TaAl3 (tantalum trialuminide) in I4/mmm, #139, D022 structure, under a constant hydrostatic pressure of 4 GPa, in tension along [100], other stresses relaxed, stress and strain counted from the hydrostatic state by r²SCAN => d(Ta–Al) of the most stretched bond at tensile strain ε = 12.5% 3.003 angstrom